Simulation summary

zinc-blende AlAs (F-43m) by GFN1-xTB (tight binding) => max. Γ phonon freq. (computed cell) 352.3 1/cm
C1 N4 Ti5 (Immm, #71), (0 1 0) slab, 4.3 Å thin film by r2SCAN (remark: doubtful: it includes the strain energy of another functional's geometry) => specific surface energy 1.63 J/m²